formula & space group & functional & result \\
\hline
TlLaBr & P-3m1 & r2SCAN shifted to the HSE06 gap + spin-orbit coupling & calculated absorption onset relative to the band gap 0.62 eV; direct optical absorption onset E_onset at 10 μm⁻¹ 1.42 eV; direct absorption coefficient at 589 nm 39 per μm; photovoltaic efficiency limit of a 0.5 μm film from direct optical transitions 8.6 % \\
tetragonal Ni-Zn-Al compound Ni5ZnAl2 & I4/mmm, No. 139 & r2SCAN & electronic DOS at the Fermi energy 0.54 per eV per atom \\
Ti2NiIrCu2Ga2 & P-4m2 & r2SCAN & real part ε1 of the complex permittivity for 633 nm light 7.2; absorptive part ε2 of the complex permittivity for 633 nm light 23 \\
Ba2RuO3 & Immm & r2SCAN shifted to the HSE06 gap & calculated absorption onset relative to the band gap 0.03 eV; direct optical absorption onset E_onset at 10 μm⁻¹ 1.54 eV; direct absorption coefficient at 589 nm 19 per μm; photovoltaic efficiency limit of a 0.5 μm film from direct optical transitions 32.1 % \\
La6AuN & R-3 & r2SCAN & (ρλ)_max (worst transport axis) 42.6 ×10⁻¹⁶ Ω m²; charge-current spin polarization Pj 6 % \\
monoclinic manganese zirconium selenide (Mn2Zr3Se8) & C2/m, No. 12 & r2SCAN+rVV10 shifted to the HSE06 gap & n (λ = 589 nm, E at 8° to a) 3.59; n (E ∥ b, λ = 589 nm) 4.04; index of refraction at 589 nm almost perpendicular to the ab-plane 4.05 \\
MnCr2TaO8 & Cmmm & r2SCAN+U & ΔE_hull 32 meV per atom; calculated density 6.39 g cm⁻³; formation energy with SOC -2.383 eV/atom \\
orthorhombic La2GeO4Se & Pbcm, No. 57 & r2SCAN & electron effective mass m* 6.10 m0 \\